Calculated properties

* CuPd₃Ba₈ (R-3m): r2SCAN+rVV10 net magnetic moment μ 0.07 Bohr magnetons per atom
* V2Cr2Al (C2/m): r²SCAN net magnetic moment μ 0.00 Bohr magnetons per atom
* Zr4Fe3Rh (Pmmm): r²SCAN net magnetic moment μ 0.29 Bohr magnetons per atom
* Bi₂FeLa₄ (I4/mmm): r2SCAN+rVV10 net magnetic moment μ 0.03 Bohr magnetons per atom
* Mn₂MgSe₄ (Fd-3m): r²SCAN net magnetic moment μ 1.14 Bohr magnetons per atom
* PuCu₂Cs₂O₆ (R-3m): r²SCAN net magnetic moment μ 0.00 Bohr magnetons per atom
* Ru₁₈Fe₂Ti₉B₈ (P4/mbm): r²SCAN net magnetic moment μ 0.00 Bohr magnetons per atom [experiment: Ru18Fe2Ti9B8 (phase not stated): saturation moment per atom 0.0324 μB (5 K, at 7 T)]
* UAuPb₂S₅ (Cmc2₁): r2SCAN+rVV10 net magnetic moment μ 0.00 Bohr magnetons per atom